Simulation summary

Within SOGGA, Mn2CoPd3 [Cmmm] is found to have a magnetic moment of 1.69 μB/atom.

Ag3Mn2Hf [P4/mmm] was studied in PBEsol, where its magnetic moment equals 0.00 μB/atom.

Within LDA, Ti2Mn2Ir2GaAl [P-4m2] is found to have a magnetic moment of 0.22 μB/atom.

Within HSE06, Hg2Mn2MgTe5 [Cm] is found to have a magnetic moment of 1.00 μB/atom.

Ni4AgPtFe2 [P4/mmm] was studied in LDA, where its magnetic moment equals 1.07 μB/atom.

Within optB88-vdW, AlRhPu [P-62m] (remark: not the ground state) is found to have a magnetic moment of 1.67 μB/atom.

Ni3PdMn3Fe7 [P4mm] was studied in rev-vdW-DF2 (remark: doubtful), where its magnetic moment equals 0.83 μB/atom.

Within HISS, Zr4CoN5 [I4/m] (spins alternating (001) planes) is found to have a magnetic moment of 0.00 μB/atom.

Within r2SCAN+SOC, GdGaO3 [Cmcm] is found to have a magnetic moment of 1.40 μB/atom.

TlGaFe6 [P4/mmm] (-0.75% biaxial strain in the (001) plane) was studied in HSE06, where its magnetic moment equals 2.08 μB/atom.

Within PBEsol+SOC, Ni2Co7 [P-31m] is found to have a magnetic moment of 1.40 μB/atom.

Within r2SCAN+rVV10, V2W2STe7 [P3m1] is found to have a magnetic moment of 0.16 μB/atom.